First-principles data

Crystal, System, Theory, Remark, Result
monoclinic HfO2(-111) fluorinated to 18.3 F atoms/nm², "Hf atom (in HfI3; bonded to 3 I, and to 3 F of the surface) of reacted HfI4 (split into HfI3 (on F) and I (on Hf)), adsorbed at an areal density of 0.76/nm²", PBEsol ΔSCF on r2SCAN+rVV10 geometries, "not checked against measurements; the surface is metastable, as it has a lower form; other products may be lower; less sure for a transition metal in a compound", Hf 4f7/2 binding energy shift relative to Hf bonded to 4 I in gas-phase HfI4 -0.27 eV
α-quartz SiO2(0001) with a geminal silanol density of 9.7 nm⁻², "Hf atom (bonded to 4 I, and to O of the surface) of intact adsorbed HfI4, adsorbed at an areal density of 0.70/nm²", r2SCAN ΔSCF on r2SCAN+rVV10 geometries, not checked against measurements; less sure for a transition metal in a compound, "Hf 4f7/2 binding energy shift relative to Hf bonded to 4 I in gas-phase HfI4 -0.69 eV; Hf 4f7/2 XPS shift due to initial-state effects, relative to Hf with 4 bonded I neighbors in HfI4 vapor -0.06 eV; final-state component ΔE_final of the Hf 4f7/2 shift from Hf bonded to 4 I in HfI4 gas -0.63 eV"